{"formula": "α-cristobalite SiO₂(101) with a single-silanol density of 4.9 nm⁻²", "case": "reaction Al-O-H* + Sn(NMe2)4 → Al-O-Sn(NMe2)3* + HNMe2 (next cycle's ligand exchange; following O-H* + AlMe3 → O-AlMe2* + CH4 and then O-AlMe2* + H2O → O-AlMe(OH)* + CH4 and then O-AlMe(OH)* + H2O → O-Al(OH)2* + CH4; the grafted Al is bonded to one O and one OH of the surface), 1.63 nm² supercell", "xc": "transition-state theory on rev-vdW-DF2//r2SCAN+rVV10", "remark": "r2SCAN+rVV10 missed its lab check on barriers; a barrierless path may exist; a lower path may exist; the products lie above the transition state; the starting surface has a lower form", "decadic logarithm of the unimolecular rate constant (s⁻¹) for reaction of the adsorbed complex at 100 °C": 11.5, "decadic logarithm of the unimolecular rate constant (s⁻¹) for reaction of the adsorbed complex at 200 °C": 11.8, "decadic logarithm of the unimolecular rate constant (s⁻¹) for reaction of the adsorbed complex at 300 °C": 12.0, "decadic logarithm of the unimolecular rate constant (s⁻¹) for reaction of the adsorbed complex at 400 °C": 12.1}